DFT results

Ag2ZnCl4 (I-42m)
functional: EV93
electron effective mass: 0.42 electron masses

tetragonal Li2LaAlO4 (I-42m)
functional: DFT-LDA
electron effective mass: 0.89 electron masses

hexagonal FrLuTe2 (P6_3/mmc)
functional: TASK
electron effective mass: 0.48 electron masses

rhombohedral Ba3Mg3AsN2H3 (R3)
functional: GGA-PBEsol
electron effective mass: 0.48 electron masses

cubic Sr3SbBr3 (Pm-3m)
functional: r2SCAN+SOC
electron effective mass: 0.41 electron masses

tetragonal Al5P2As3 (I-4m2)
functional: GGA-PBEsol
remark: doubtful
electron effective mass: 0.32 electron masses

monoclinic CaSnC4N4S4 (C2)
functional: GGA-PBEsol
electron effective mass: 0.78 electron masses

orthorhombic Cs2PdS2 (Immm)
functional: r²SCAN
remark: doubtful
electron effective mass: 1.43 electron masses

rhombohedral CsKNaAu3Bi2 (R3m)
functional: TASK
electron effective mass: 0.21 electron masses

tetragonal GeSi7C8 (P-4m2)
functional: GGA-PBEsol
remark: doubtful
electron effective mass: 0.33 electron masses

monoclinic Fr2Rb2Ag4Te3Se (Cm)
functional: r²SCAN
electron effective mass: 0.10 electron masses

GaPOSe3 (P1)
functional: r2SCAN+D3(BJ)
remark: doubtful
electron effective mass: 0.93 electron masses

tetragonal SrGaBS4 (P4/nbm)
functional: r²SCAN
remark: doubtful
electron effective mass: 0.49 electron masses

tetragonal AgAlTe2 (P-4m2)
functional: SG4
electron effective mass: 0.10 electron masses

monoclinic Bi3SbIn4O12 (Pm)
functional: r²SCAN
electron effective mass: 0.66 electron masses

rhombohedral BiAuTe2 (R-3m)
functional: OFR2
electron effective mass: 0.19 electron masses

cubic TiIrCdAl (F-43m)
functional: rVV10
remark: doubtful: the gap is so narrow that the bands may be inverted
electron effective mass: 1.60 electron masses

cubic MgSiF6 (Fm-3m)
functional: N12
electron effective mass: 0.62 electron masses

trigonal HfSi2C3 (P3m1)
functional: GGA-PBEsol
remark: doubtful
electron effective mass: 0.64 electron masses

trigonal RbAgPtF6 (P312)
functional: GGA-PBEsol
remark: doubtful
electron effective mass: 5.01 electron masses

rhombohedral Mg2Zn3Se2Te3 (R3m)
functional: r2SCAN+D4
electron effective mass: 0.20 electron masses

Cr2AlGaS6 (Cm)
functional: optPBE-vdW
electron effective mass: 1.04 electron masses

monoclinic Cu3ScIn2O6 (C2/m)
functional: GGA-PBEsol
remark: doubtful: it relaxed to a cell whose proportions differ from the given one's by over 8%
electron effective mass: 0.62 electron masses

monoclinic HfSn2PtS8 (C2/m)
functional: r²SCAN
electron effective mass: 0.41 electron masses

monoclinic YGa2AlN4 (Pm)
functional: r²SCAN
electron effective mass: 0.20 electron masses

rhombohedral Sb2S2Se (R-3m)
functional: mBJ
electron effective mass: 0.25 electron masses

Ba3SrGe2S8 (Pm)
functional: GGA-PBEsol
remark: doubtful
electron effective mass: 0.74 electron masses

tetragonal Cd5In2S8 (I-4m2)
functional: GGA-PBEsol
electron effective mass: 0.14 electron masses

tetragonal AgScSe2 (I-42d)
functional: TASK
electron effective mass: 1.27 electron masses

Rb2ZnGeTe4 (I-42m)
functional: r²SCAN
electron effective mass: 0.37 electron masses

vacancy-ordered double perovskite Cs2TeCl6 (Fm-3m)
functional: mBJ
electron effective mass: 1.00 electron masses

cubic Sr2ScAuO6 (Fm-3m)
functional: DFT-LDA
remark: doubtful
electron effective mass: 0.52 electron masses